Simulation summary

* hexagonal Mg$_2$Zn (space group P6$_3$/mmc), (10$\bar{1}$0)-oriented surface: r2SCAN surface energy 0.61 J/m^2
* orthorhombic CdBe$_4$Te$_5$ (space group Imm2): r2SCAN+rVV10 bulk modulus B$_0$ 56 GPa
* orthorhombic CaNiZn$_2$ (space group Cmcm): r2SCAN shear modulus 26 GPa, elastic modulus 67 GPa
* alpha-Ta$_2$C: r2SCAN bulk modulus B$_0$ 273 GPa
* orthorhombic Ti$_3$Ni$_2$Si$_3$ (space group Cmcm), (130)-oriented surface, non-spin-polarized: r2SCAN E$_{vac}$ − E$_F$ 4.52 eV
* orthorhombic NaBaAgSiO$_4$ (space group P2$_1$2$_1$2$_1$): HSE06 calculated smallest direct gap 3.80 eV, calculated band gap in the presence of spin-orbit coupling 3.76 eV
* monoclinic Sr$_2$CeOsO$_6$ (space group P2$_1$/c): r2SCAN bulk modulus B$_0$ 147 GPa
* Hf6N2Po (space group P21212): r2SCAN calculated energy gap 0.00 eV
* orthorhombic IrGe (space group Pnma): r2SCAN shear modulus 70 GPa, elastic modulus 186 GPa
* BaSi2O5 (space group C2/c), (001) surface: r2SCAN surface energy 0.69 J/m^2
* orthorhombic Na$_3$O(OH) (space group Pnma): r2SCAN bulk modulus B$_0$ 39 GPa
* cubic ScCo$_2$Si (space group Fm$\bar{3}$m): r2SCAN volume 12.5 Å3/atom
* Al2CS (space group Pmc21): r2SCAN magnetic moment 0.00 μB/atom
* In2GaBAs4 (space group I-4): HSE06 volume 22.5 Å3/atom
* hexagonal ZrCuSn (space group P6$_3$/mmc), (10$\bar{1}$2)-oriented surface: r2SCAN E$_{vac}$ − E$_F$ 4.23 eV
* orthorhombic Sr$_3$Bi$_2$O (space group Cmcm): HSE06 with spin-orbit coupling calculated energy gap 0.00 eV
* orthorhombic Cs$_2$Zn$_3$Se$_4$ (space group Ibam): HSE06 calculated smallest direct gap 3.38 eV, calculated band gap in the presence of spin-orbit coupling 3.24 eV
* Zr6PtCd (space group F4132): r2SCAN bulk modulus B$_0$ 116 GPa
* double perovskite NaBa$_2$ReO$_6$: r2SCAN density 6.75 g cm⁻³, formation energy ΔE$_{cp}$ relative to the most competing phases -100 meV/atom, cohesive energy of the solid 5.50 eV/atom
* tetragonal Sc$_{13}$N$_{15}$ (space group P4/mmm): r2SCAN density 3.98 g cm⁻³, formation energy ΔE$_{cp}$ relative to the most competing phases 48 meV/atom, cohesive energy of the solid 6.41 eV/atom
* tetragonal Ti$_5$O$_4$ (space group I4/m), (130)-oriented surface: RPBE E$_{ad}$ of N using RPBE -2.82 eV
* rhombohedral ordered W$_{1.5}$Mo$_{1.5}$Te$_4$ (space group R3), (10$\bar{1}$1)-oriented surface, sites: 2: RPA, on RPBE's structures (remark: relaxed again to a volume 8% larger than its try's) RPA adsorption energy of CO -1.45 eV
* rhombohedral Na$_8$SnGe$_7$O$_{12}$ (space group R3): r2SCAN bulk modulus B$_0$ 42 GPa
* cubic AcPt$_3$ (space group Pm$\bar{3}$m): r2SCAN calculated energy gap 0.00 eV